DFT results

1. Bi7SbSe12 (space group Pm): rVV10 bulk modulus B0 31 GPa
2. Zr2AlB6 (space group R-3m): r²SCAN bulk modulus B0 225 GPa